PET-OMAD-S (machine-learned potential) gives ordered Sn0.25Si0.75 [P3m1] (+0.8% biaxial strain in the (0001) plane) an atomic volume of 23.5 Å³/atom.
SevenNet-l3i5 (machine-learned potential) gives LaLuAl2O6 [I-42m] (+2% biaxial strain in the (001) plane) an atomic volume of 10.8 Å³/atom.
PBE+U predicts that SrFeVF10 [Pc] has an atomic volume of 17.0 Å³/atom.
PBE predicts that CuCo2Ni [R-3m] has an atomic volume of 11.2 Å³/atom.